{"compound": "bare (100)-oriented copper surface", "system": "ordered monolayer of the thiol C6H6S (R-SH → RS* + ½ H2, R = phenyl), coverage 4.51 molecules nm⁻², 2 per surface cell", "method": "r2SCAN+rVV10 on rev-vdW-DF2 geometries", "remark": "not checked against measurements; without the metal adatoms that real thiolates bind", "monolayer formation energy per molecule from the uncoated substrate and the vapor (negative values favorable) [eV]": -2.07}
{"compound": "bare α-Al2O3(0001)", "system": "ordered monolayer of the thiol C10H5F17S (R-SH → RS* + H*, R = 1H,1H,2H,2H-perfluorodecyl, H* on a surface anion), 2.04 molecules per nm², 2 per cell", "method": "optB88-vdW on rev-vdW-DF2 geometries", "remark": "not checked against measurements; a surface atom has sunk, which raises the work function, and another form may be as low", "monolayer formation energy per molecule from the uncoated substrate and the vapor (negative values favorable) [eV]": -3.06}